Simulation summary

monoclinic Ag2 Au2 Ga1 (C2/c) by DFT (r2SCAN) → mean distance between the gallium site and the 12 closest atoms 2.905 angstrom